{"formula": "Al2O3 on GaN(0001)", "case": "Ga atom (bonded to 1 O at 1.91 Å and 3 N at 1.93 to 1.94 Å; bonded to the added O; 1.7 Å into the GaN from the interface at the N face (000-1) of GaN) at an N dangling bond (backed by three Ga) with O in place of the N (charge 0; 1.2 Å into the GaN from the interface at the N face (000-1) of GaN) in a stack", "xc": "HSE06 hybrid DFT", "remark": "one small model of the interface; the glass has partly ordered", "ground-state Ga partial charge from intrinsic atomic orbitals [e]": 0.93}
{"formula": "Si3N4 on the polar planes of Al0.25Ga0.75N", "case": "Ga atom (bonded to 4 N at 1.92 to 1.95 Å; 2.2 Å from the defect's centre; 6.0 Å into the Al0.25Ga0.75N from the interface at the metal face (0001) of Al0.25Ga0.75N) at interstitial H (charge +1; 3.9 Å into the Al0.25Ga0.75N from the interface at the metal face (0001) of Al0.25Ga0.75N) in a stack", "xc": "HSE06 hybrid DFT", "remark": "one small model of the interface", "ground-state Ga partial charge from intrinsic atomic orbitals [e]": 0.87}